DFT results

We ran r²SCAN on an O atom (bonded to 1 Ga and 2 Zn; 3.22 Å from the defect) at an O vacancy holding one H (charge -1; as H on metal; the missing O was bonded to 1 In, 1 Ga and 1 Zn; nearest metals In at 1.5 Å, Ga at 1.7 Å, Zn at 1.9 Å, Zn at 3.4 Å and Zn at 3.4 Å) in amorphous InGaZnO4 with a low mass density of 5.24 g cm⁻³ (remark: such values missed their lab check; a learned potential made the glass; metals trap two of the electrons, and in HSE06 such forms are almost never as stable as charge +1) and found that its quadrupole coupling C_Q of ¹⁷O is 3.97 MHz and its field-gradient asymmetry η is 0.76.